Simulation summary

Within RPBE, a perfect crystal of fcc Cu (pulled normal to (310) at 0 K with the lateral lattice held and no shear, in its smallest cell, which allows no slip) (remark: not checked against measurements) is found to have an ideal tensile strength (the highest normal stress) of 18.2 GPa.
Within HISS + transition-state theory with r2SCAN prefactors, an interstitial H2 molecule in amorphous InGaZnO4 (cooled at 270 K/ps) (mean over sites beside voids) (remark: a learned potential made the glass; not checked against measurements) is found to have a log10 of the lowest-barrier hop's rate per second (charge 0, from H2 to one H on metal and a hydroxyl, at 100 °C) of 4.8, a log10 of the lowest-barrier hop's rate per second (charge 0, from H2 to one H on metal and a hydroxyl, at 250 °C) of 6.8 and a log10 of the lowest-barrier hop's rate per second (charge 0, from H2 to one H on metal and a hydroxyl, at 400 °C) of 7.9.
the reaction Ti(CH3)2Cp2* → Ti(CH3)Cp2* + CH3* on Si-terminated C49-TiSi2(021) (axes a < c < b) was studied in rev-vdW-DF2 (remark: this method puts whole depositions too far uphill), where its reaction energy (each species adsorbed separately) equals -0.61 eV.
The reaction O-H* + HfCpCl3 → O-Hf(C5H5)Cl2* + HCl (HfCpCl3 = trichloro(cyclopentadienyl)hafnium) at a full inhibitor layer of bis(dimethylamino)dimethylsilane (bound by SiMe2(NMe2)2 + H* → SiC4H12N* + C2H7N; 2.1 per nm²), less one molecule per cell, on a-SiO2 with an OH site density of 4.1 sites/nm² (1.45 nm² cell) was studied in r2SCAN+rVV10 (remark: one patch of a glass that a learned potential made; the reference layer relaxed to a lower form; the slab has a lower form), where its reacting H-Cl distance at the transition state equals 1.36 Å, its reacting Hf-O distance at the transition state equals 2.05 Å, its reacting O-H distance at the transition state equals 1.53 Å and its reacting Hf-Cl distance at the transition state equals 2.99 Å.
Within ωB97M-V//ωB97X-D3(BJ), RhCl(PF3)2 + SiH2Cl2 → Rh(SiH2Cl)Cl2(PF3)2 (gas phase, oxidative addition) is found to have a Eckart tunneling factor at the highest transition state (100 °C) of 1, a Eckart tunneling factor at the highest transition state (200 °C) of 1, a Eckart tunneling factor at the highest transition state (300 °C) of 1 and a Eckart tunneling factor at the highest transition state (400 °C) of 1.
the surface reaction SiCl3N(C(CH3)(NCH3))(CH3)(ads) → Me-amd(ads) + SiCl3(ads) on NiSi(111) (Ni/Si termination) (Me-amd: N,N'-dimethylacetamidinate) was studied in optB88-vdW//rev-vdW-DF2 (remark: not checked against measurements; a lower, chelated state may have been missed), where its reaction energy (each species adsorbed separately) equals -1.38 eV.
Within r2SCAN (VASP), Sb on P's site at the intrinsic stacking fault on (111) in InP in F-43m (charge 0) (remark: not checked against measurements; no larger than its uncertainty) is found to have a change in the fault energy per 1% of sites (of the P sites, estimated for a dilute random solution) of 0.2 mJ/m².
The P_Ga defect in ordered Ga0.125Al0.875N in No. 8 (an ordered alloy) was studied in r2SCAN meta-GGA, where its Bader charge of the P atom (defect charge +2) equals 3.50 e and its Bader charge of the P atom (defect charge 0) equals 1.94 e.
Within HSE06-D3(BJ)//r2SCAN+rVV10, the etch step HBr(g) → Br (on 1 Al) + H (on 1 O) (HBr splitting its H-Br bond, starting over Al and O) on amorphous Al2O3 with a surface F coverage of 7.2 nm⁻² (1.11 nm² cell) (remark: one patch of a glass that a learned potential made; the surface is metastable, as it has a lower form) is found to have a calculated gap of the thin slab with its surface states (before the step) of 5.53 eV, a highest occupied level of the slab (before the step, relative to vacuum) of -9.28 eV, a lowest unoccupied level of the slab (before the step, relative to vacuum) of -3.74 eV and a calculated gap of the thin slab with its surface states (at the transition state) of 5.31 eV.
one added water molecule (whole or as two hydroxyls) in amorphous In-Zn oxide (In:Zn = 2:1) (at a site beside a void where it rests at charge 0 as two hydroxyls, with O bonded to Zn at 2.05 Å, In at 2.16 Å, In at 2.22 Å, and O bonded to Zn at 1.93 Å, In at 2.12 Å, Fermi level at the conduction band minimum, against water vapour) was studied in r2SCAN meta-GGA (remark: a learned potential made the glass; not checked against measurements, and a related check on crystals missed; without dispersion; one site in one model), where its formation energy (charge 0) equals -1.18 eV.
Within r2SCAN+rVV10, CO adsorbed on a free monolayer of MoS2, with one top S in 16 missing (coverage 0.72 per nm², intact) (remark: not fully relaxed) is found to have a net Bader charge on the adsorbate of -0.60 e, a vacuum level shift on adsorption of 0.10 eV and a magnitude of the adsorbate's Hirshfeld spin moment of 0.61 μB.
The reaction Hf(MeCp)2Me(OMe) → Hf(MeCp)2(OMe)* + Me* (opening one of the surface's Si-Si bonds; Hf(MeCp)2Me(OMe) = methoxo(methyl)bis(methylcyclopentadienyl)hafnium) on 2×1-reconstructed Si(100) with both atoms of each dimer terminated by one H apiece (1.18 nm² cell, gas at 10 Pa) was studied in transition-state theory on rev-vdW-DF2//r2SCAN+rVV10 (remark: this method missed its lab check on sticking probabilities; from a constrained structure, not a true saddle; the product can fall back, so it assumes a further step that takes 1 s; with estimated vibrations), where its log10 of the net rate per site in s⁻¹, ignoring competing reactions (150 °C) equals -10.8, its log10 of the net rate per site in s⁻¹, ignoring competing reactions (250 °C) equals -9.6, its log10 of the net rate per site in s⁻¹, ignoring competing reactions (350 °C) equals -10.3 and its log10 of the net rate per site in s⁻¹, ignoring competing reactions (450 °C) equals -10.9.
The V_Rh defect in RhSi in No. 198 was studied in r2SCAN + dilute-defect thermodynamics (remark: not checked against measurements), where its effective formation energy at low temperature (stoichiometric crystal) equals 1.12 eV.
Within rev-vdW-DF2, the reaction CH2CHCHCH2O* → CH2CHCHCH2* + O* on Ir(211) (remark: this method missed its lab check) is found to have an activation barrier from the adsorbed reactant of 1.17 eV.
Within HSE06 hybrid DFT, N_C-As_C in diamond (C) (in its lowest form at each charge) is found to have a lowest principal value of the elastic dipole (positive if it expands the crystal) (charge 0) of 10.0 eV, a middle principal value of the elastic dipole (positive if it expands the crystal) (charge 0) of 32.4 eV and a highest principal value of the elastic dipole (positive if it expands the crystal) (charge 0) of 65.0 eV.
the surface reaction CHCHCCHCH_ads → CHCHC_ads + C2H2_ads over Mo(110) was studied in optB88-vdW//rev-vdW-DF2 (remark: the same calculation in rev-vdW-DF2 missed its lab check), where its activation barrier from the adsorbed reactant equals 0.65 eV.
InMe3 adsorbed on bare hexagonal La2O3(0001) (coverage 0.83 per nm², intact) was studied in r2SCAN+rVV10, where its net Bader charge on the adsorbate equals -0.10 e and its vacuum level shift on adsorption equals 0.24 eV.
Within r2SCAN+rVV10, ZrO2 (monoclinic, P21/c) (clamped to the polar phase's (111) plane at +2% biaxial strain, in its own lowest orientation) (remark: not checked against measurements) is found to have a mean static permittivity (at fixed strain) of 21.3, a static permittivity normal to the film (at fixed strain, with its long axis at about 55° to the film's normal, its twofold axis at about 55° to the film's normal and the normal within its obtuse angle) of 22.0, a mean optical permittivity of 5.04, a lowest principal static permittivity (at fixed strain) of 18.1, a middle principal static permittivity (at fixed strain) of 22.4 and a highest principal static permittivity (at fixed strain) of 23.4.
Within detailed balance with unit sticking on rev-vdW-DF2, Zn adatom on W(110) (remark: this method missed its lab check on binding energies) is found to have a log10 of the desorption rate constant in s⁻¹ (200 °C) of -1.8, a log10 of the desorption rate constant in s⁻¹ (300 °C) of 0.9 and a log10 of the desorption rate constant in s⁻¹ (400 °C) of 2.8.
aqueous [Co(C2H4N4)(H2O)5]²⁺ (octahedral, quartet, ligand bound by 1 ring N, protonated at ring N; ligand, in any protonation state: 3-amino-1,2,4-triazole) was studied in ωB97M-V/SMD//B3LYP-D4 with no outer waters, where its HOMO energy equals -9.103 eV, its LUMO energy (may be a diffuse state) equals 0.383 eV, its continuum solvation energy equals -895.9 kJ/mol and its dipole moment (about the center of mass) equals 14.26 D.
the surface reaction Al(CH3)Cl2* → Al(CH3)Cl* + Cl* on the Al-terminated γ-TiAl(110) surface was studied in harmonic transition-state theory on r2SCAN+rVV10//rev-vdW-DF2 (remark: the same calculation in rev-vdW-DF2 missed its lab check on barriers; the slab's lower magnetic state isn't used), where its log10 of the forward rate constant in s⁻¹ (200 °C) equals 10.1, its log10 of the forward rate constant in s⁻¹ (300 °C) equals 10.6, its log10 of the forward rate constant in s⁻¹ (400 °C) equals 11.0, its log10 of the backward rate constant in s⁻¹ (300 °C, per site at unit coverages) equals 12.1 and its log10 of the reaction probability per collision from the gas (300 °C) equals 0.0.
Within r2SCAN+rVV10, wurtzite Al0.83Sc0.17N doped with 4.17% Lu on the cation sites (stress-free, one quasi-random Al38Sc8Lu2N48 cell) is found to have an effective coordination number of Al of 4.0, a mean bond length of Al of 1.902 Å, an effective coordination number of Lu of 4.0, a mean bond length of Lu of 2.135 Å, an effective coordination number of Sc of 4.0 and a mean bond length of Sc of 2.067 Å.
Within scalar-relativistic CCSD(T), an isolated pair of neutral Zn and Pd atoms (lowest electronic state found, head-on collision, by centre-of-mass energy) (remark: not checked against measurements) is found to have a distance of closest approach (at 1 eV) of 1.852 Å, a distance of closest approach (at 3 eV) of 1.741 Å, a distance of closest approach (at 10 eV) of 1.555 Å, a distance of closest approach (at 30 eV) of 1.342 Å, a distance of closest approach (at 100 eV) of 1.084 Å and a distance of closest approach (at 300 eV) of 0.843 Å.
The Hf_Si defect in β-Si3N4 in No. 176 (net spin 1 μB at charge -1 and 0 μB at charge -2) was studied in r2SCAN meta-GGA (remark: such values missed their lab check), where its relaxation energy (charge -1, from the geometry of charge -2) equals 1.56 eV, its Huang Rhys factor (charge -1, from the geometry of charge -2) equals 31, its effective phonon energy (charge -1, along the -1/-2 configuration coordinate) equals 46 meV, its relaxation energy (charge -2, from the geometry of charge -1) equals 1.12 eV, its Huang Rhys factor (charge -2, from the geometry of charge -1) equals 20 and its effective phonon energy (charge -2, along the -1/-2 configuration coordinate) equals 50 meV.
Si(GeH3)2(SiH3)-H + HF (Si-H cleavage in water, SiGe cluster model) (3 further explicit waters, etchant at 1 mol/L, associative path) was studied in PBE0-D3(BJ)/SMD//B3LYP-D4 (remark: this method missed its lab check), where its Gibbs energy barrier at 25 °C (largest rise from the reactants or any minimum reached first) equals 83.9 kJ/mol and its log10 of the Eyring rate per bond in s⁻¹ (25 °C, 1 mol/L of etchant) equals -1.9.
the scission of the Si-N bond of Si(NHSiH3)F2-NHSiH3 (a Si3N4 model cluster) by OH⁻ in aqueous solution (3 further explicit waters, etchant at 1 mol/L, an alternative to the lowest path found, associative path) was studied in PBE0-D3(BJ)/SMD//B3LYP-D4 (remark: this method missed its lab check; ωB97M-V's Si-N barriers are far below those from measured etch rates), where its Gibbs energy barrier at 25 °C (largest rise from the reactants or any minimum reached first) equals 50.0 kJ/mol.
Within ωB97M-V/SMD//B3LYP-D4 with no outer waters, [TaO(C2HO4)(C2O4)(H2O)2] (solvent: water) (pentagonal bipyramidal, singlet, ligand bound by 4 carboxyl O, protonated at carboxyl O; ligand, in any protonation state: oxalate) is found to have an intrinsic atomic orbital charge on Ta of 1.93 e, an intrinsic atomic orbital charge on the C2HO4 ligand of -0.42 e, an intrinsic atomic orbital charge on the C2O4 ligand of -1.23 e, a mean intrinsic atomic orbital charge per water ligand of 0.20 e, an intrinsic atomic orbital charge on the oxo ligand of -0.69 e and an intrinsic atomic orbital charge on the most positive H of 0.457 e.
solid Ru(C12H27P)2(C3H5O3)2(CO)2 (C12H27P has SMILES CCCCP(CCCC)CCCC, C3H5O3 has SMILES COCC(=O)[O-]) (molecular crystal, space group C2/c, 2 formula units per primitive cell) was studied in rev-vdW-DF2, where its density equals 1.268 g/cm³ and its lattice constant along the unique axis equals 31.410 Å.
gaseous LaF (name: lanthanum monofluoride) was studied in ωB97M-V//ωB97X-D3(BJ) (remark: spin-contaminated), where its electronic energy of the triplet relative to the singlet equals 0.22 eV.
Within transition-state theory with Eckart tunneling on PBE0-D3(BJ)//ωB97X-D3(BJ), the gas-phase reaction MoOF4 + B(OH)(OSiH3)2 → MoO(OB(OSiH3)2)F3 + HF (second reactant: a molecular model of boron's hydroxyl; surface modeled: silica) (remark: not checked against measurements) is found to have a log10 of the rate constant in cm³ molecule⁻¹ s⁻¹ (100 °C, high-pressure limit) of -18.8, a log10 of the rate constant in cm³ molecule⁻¹ s⁻¹ (200 °C, high-pressure limit) of -18.0, a log10 of the rate constant in cm³ molecule⁻¹ s⁻¹ (300 °C, high-pressure limit) of -17.5 and a log10 of the rate constant in cm³ molecule⁻¹ s⁻¹ (400 °C, high-pressure limit) of -17.1.
Within r2SCAN-D4//ωB97X-D3(BJ), gas-phase WHF fragmenting into WH and atomic fluorine (remark: not checked against measurements) is found to have a bond dissociation energy at 0 K of 5.67 eV.
Within r2SCAN meta-GGA, an O vacancy near the interface of a Hf0.5Zr0.5O2 and SiO2 bilayer on Si(001), Hf0.5Zr0.5O2 outermost (3.7 Å into the amorphous Hf0.5Zr0.5O2 from interface 3, the second interface of SiO2 with Hf0.5Zr0.5O2, at a site bonded to 2 Hf + 1 Zr) (remark: one site in one model; not converged with the cell's size; a lower structure may be missing; the same calculation in HSE06 missed its lab check) is found to have an effective correlation energy U (charge +1) of 0.02 eV.